r²SCAN+rVV10 run on TaAu2 (No. 63) finished: density ρ = 18.71 g/cm3, decomposition energy ΔEd (compound minus competing phases) = 45 meV atom⁻¹, crystal binding energy relative to isolated atoms = 5.38 eV/atom, DOS(EF) = 0.38 per eV per atom
r²SCAN run on Cu3AlS4 (No. 121) finished: density ρ = 4.01 g/cm3, decomposition energy ΔEd (compound minus competing phases) = 11 meV atom⁻¹, crystal binding energy relative to isolated atoms = 4.02 eV/atom, DOS(EF) = 0.80 per eV per atom
r²SCAN run on chalcopyrite magnesium silicon nitride finished: density ρ = 3.16 g/cm3, decomposition energy ΔEd (compound minus competing phases) = 33 meV atom⁻¹, crystal binding energy relative to isolated atoms = 5.33 eV/atom; vs experimental value: MgSiN2 (Pna21): density = 3140 kg/m³, or 3.14 g/cm³ (ceramic, 300 K)
r²SCAN+rVV10 run on Tl3LaIn6Sn6Te18 (R32) finished: density ρ = 5.97 g/cm3, decomposition energy ΔEd (compound minus competing phases) = 98 meV atom⁻¹, crystal binding energy relative to isolated atoms = 3.14 eV/atom
GGA-PBEsol run on Ca5Sm2Rh (No. 63) finished: density ρ = 3.48 g/cm3, DOS(EF) = 1.05 per eV per atom
r²SCAN+U run on Ca4MgO5 (No. 12), spin-paired calculation finished: density ρ = 3.40 g/cm3
r²SCAN run on yttrium tungstate (Y2W3O12) (No. 88) finished: density ρ = 6.70 g/cm3, crystal binding energy relative to isolated atoms = 6.73 eV/atom; vs experimental value: Y2W3O12 (Pbcn): density = 4.4 g/cm³
r²SCAN+rVV10 run on full-Heusler Ru2TiSn finished: density ρ = 10.11 g/cm3, crystal binding energy relative to isolated atoms = 6.11 eV/atom
r²SCAN run on MgS2 (No. 58) finished: density ρ = 2.52 g/cm3, decomposition energy ΔEd (compound minus competing phases) = 43 meV atom⁻¹, crystal binding energy relative to isolated atoms = 3.61 eV/atom
r²SCAN run on CuBe3GaO5 (No. 156) finished: density ρ = 4.74 g/cm3, decomposition energy ΔEd (compound minus competing phases) = 49 meV atom⁻¹, crystal binding energy relative to isolated atoms = 5.55 eV/atom
r²SCAN run on Sc3Au3Sb4 (No. 220) finished: density ρ = 9.01 g/cm3, decomposition energy ΔEd (compound minus competing phases) = 47 meV atom⁻¹, crystal binding energy relative to isolated atoms = 3.94 eV/atom
GGA-PBEsol run on beryllium molybdate (BeMoO4) (No. 216) finished: density ρ = 2.37 g/cm3, decomposition energy ΔEd (compound minus competing phases) = 7 meV atom⁻¹
r²SCAN+rVV10 run on Ba2SbI (No. 166) finished: density ρ = 4.81 g/cm3, decomposition energy ΔEd (compound minus competing phases) = -26 meV atom⁻¹, crystal binding energy relative to isolated atoms = 3.85 eV/atom
r²SCAN run on CoSi3 (No. 204) finished: density ρ = 3.69 g/cm3, decomposition energy ΔEd (compound minus competing phases) = 568 meV atom⁻¹, crystal binding energy relative to isolated atoms = 4.42 eV/atom, DOS(EF) = 0.53 per eV per atom
r²SCAN run on TaW3 (No. 74) finished: density ρ = 18.61 g/cm3, crystal binding energy relative to isolated atoms = 8.06 eV/atom, DOS(EF) = 0.362 per eV per atom
r²SCAN run on KCaCdAlS4 (No. 7) finished: density ρ = 2.88 g/cm3, decomposition energy ΔEd (compound minus competing phases) = 109 meV atom⁻¹, crystal binding energy relative to isolated atoms = 3.90 eV/atom
r²SCAN run on Fe6GeTe6S2 (No. 21) finished: density ρ = 5.25 g/cm3, decomposition energy ΔEd (compound minus competing phases) = 18 meV atom⁻¹, crystal binding energy relative to isolated atoms = 3.64 eV/atom
rev-vdW-DF2 run on PdO2 (Pnma) finished: density ρ = 6.93 g/cm3, decomposition energy ΔEd (compound minus competing phases) = 10 meV atom⁻¹; vs experimental value: PdO2 (rutile, P42/mnm): density = 7.44 g/cm³ (powder, pycnometric)
r²SCAN run on CsCl-type ZrCu finished: density ρ = 7.40 g/cm3, decomposition energy ΔEd (compound minus competing phases) = 46 meV atom⁻¹, crystal binding energy relative to isolated atoms = 4.91 eV/atom, DOS(EF) = 0.52 per eV per atom; vs experimental value: ZrCu (amorphous): density = 7.3 g/cm³
r²SCAN run on Nb4MoBe2Si (No. 140) finished: density ρ = 7.25 g/cm3, decomposition energy ΔEd (compound minus competing phases) = 29 meV atom⁻¹, crystal binding energy relative to isolated atoms = 5.86 eV/atom, DOS(EF) = 0.59 per eV per atom
r²SCAN run on ZnTaNbO6 (No. 1) finished: density ρ = 6.17 g/cm3, decomposition energy ΔEd (compound minus competing phases) = 86 meV atom⁻¹, crystal binding energy relative to isolated atoms = 6.29 eV/atom
r²SCAN+rVV10 run on Ag6Sn3Ge3Si4P12 (No. 8) finished: density ρ = 5.10 g/cm3, decomposition energy ΔEd (compound minus competing phases) = -1 meV atom⁻¹, crystal binding energy relative to isolated atoms = 3.83 eV/atom
r²SCAN run on Nb2MoSe (No. 129) finished: density ρ = 8.09 g/cm3, decomposition energy ΔEd (compound minus competing phases) = 93 meV atom⁻¹, crystal binding energy relative to isolated atoms = 5.68 eV/atom, DOS(EF) = 0.83 per eV per atom
r²SCAN run on NaMgBr3 (No. 62) finished: density ρ = 3.68 g/cm3, decomposition energy ΔEd (compound minus competing phases) = 40 meV atom⁻¹, crystal binding energy relative to isolated atoms = 3.07 eV/atom